1. SrCu2TiO4 [P-1, #2]: hybrid DFT (HSE06) average volume per atom 14 Å^3/atom
2. Rb2Ti2Nb5O10 [I4/mmm]: DFT (r2SCAN) average volume per atom 14 Å^3/atom
3. BeAl2SiN4 [I-42m, #121]: hybrid DFT (HSE06) average volume per atom 9 Å^3/atom
4. Li3Ag5Cd8In8S24 [P2, #3]: DFT (r2SCAN) average volume per atom 24 Å^3/atom